Calculations on B diffusion from a deeper to a shallower site at Al/Rh-terminated RhAl(110) (1.3 B/nm², subsurface (≤ 2.15 Å deep) → surface, most stable site of each) with r2SCAN+rVV10 on rescaled rev-vdW-DF2 geometries (remark: not checked against measurements; run without spin, though it may be magnetic) yield an overall activation barrier E<sub>a</sub> (not ZPE-corrected) of 0.08 eV. Calculations on one adsorbed platinum atom at a step with a triangular microfacet (B type) on the (111) surface of iridium with r2SCAN+rVV10 yield a shortest distance to an Ir atom at the bottom of the step of 2.58 Å, a Bader atomic charge at the step foot of -0.19 e and a Hirshfeld spin moment, absolute value, at the step's foot of 0.00 Bohr magnetons.